Simulation summary

Within SevenNet-l3i5 (machine-learned potential), the vanadium cobalt silicide VCo2Si (space group #225) is found to have an enthalpy of formation of -0.46 eV per atom.
TaWMoN3 (space group R3) was studied in DFT-r2SCAN (remark: doubtful: it includes the strain energy of another functional's geometry), where its enthalpy of formation equals -0.66 eV per atom.